Computed values

Q: What does r2SCAN+rVV10 give for C13H13NO3S (P21)?
A: The H–N nearest-neighbor distance is 1.02 Å, the C–H nearest-neighbor distance is 1.08 Å, the C–O nearest-neighbor distance is 1.38 Å, the nearest-neighbour C–C distance is 1.39 Å and the O–S nearest-neighbor distance is 1.44 Å.

Task: estimate the HSE06 hybrid DFT result for trigonal MgFeIrO6 (P-31c, #163).
Answer: computed energy gap 0.0 eV